With DFT (r2SCAN), we obtain for the (100) surface of TiCu4 [Pnma] (4.5 Å film) a surface energy per unit area of 1.74 J m-2.
With DFT (r2SCAN), we obtain for a (11$\bar{2}$0) slab of rhombohedral chromium aluminum fluoride (CrAlF$_6$) [R$\bar{3}$, rhombohedral] (5.0 Å film) a max. atomic spin moment m$_s$ of 2.403 μB.